{"formula": "bare monoclinic-phase HfO2 (001) substrate", "case": "C atom (in C4F4; bonded to F and 2 C) of reacted hexafluorobutadiene (split into C4F4 (on Hf and O) and 2 × F (on Hf)), adsorption density 0.95 nm⁻²", "xc": "HSE06 ΔSCF on r²SCAN+rVV10 geometries", "remark": "its lab check passed, but had no case like this; the surface is metastable, as it has a lower form; other products may be lower; less sure, as electrons probably drifted into a level that the hole pulls down", "core-level C 1s binding energy (from the vacuum level of the adsorbate-free surface, calibrated to one measured line) [eV]": 293.29}
{"formula": "amorphous Al2O3 with 7.2 F per nm²", "case": "C atom (bonded to H and 2 C) of intact adsorbed hexafluoroacetylacetone (enol), coverage 0.90 per nm²", "xc": "HSE06 ΔSCF on r²SCAN+rVV10 geometries", "remark": "its lab check passed, but had no case like this; one small patch, and a learned potential made the glass; the surface is metastable, as it has a lower form; less sure, as electrons probably drifted into a level that the hole pulls down", "core-level C 1s binding energy (from the vacuum level of the adsorbate-free surface, calibrated to one measured line) [eV]": 292.01}
{"formula": "silanol-terminated SiO2 (α-cristobalite, (101) face) with 4.9 single ≡Si–OH sites per nm²", "case": "C atom (in a molecule with no bond to the surface; bonded to H, 2 C and Ir; C-C 1.43 Å, C-Ir 2.27 Å; one of 4 alike) of intact adsorbed (1,5-cyclooctadiene)(ethylcyclopentadienyl)iridium, adsorption density 0.61 nm⁻²", "xc": "PBEsol ΔSCF on r²SCAN+rVV10 geometries", "remark": "its lab check passed, but had no case like this", "core-level C 1s binding energy (from the vacuum level of the adsorbate-free surface, calibrated to one measured line) [eV]": 290.20}
{"formula": "β-Si3N4(0001) surface with 6.0 F and 6.0 NH per nm²", "case": "C atom (in C2H5; bonded to 3 H and C) of reacted AlEt3 (split into C4H10AlF (with F from the slab, on F) and C2H5 (on Si)), adsorption density 0.67 nm⁻²", "xc": "HSE06 ΔSCF on r²SCAN+rVV10 geometries", "remark": "its lab check passed, but had no case like this; other products may be lower", "core-level C 1s binding energy (from the vacuum level of the adsorbate-free surface, calibrated to one measured line) [eV]": 290.26}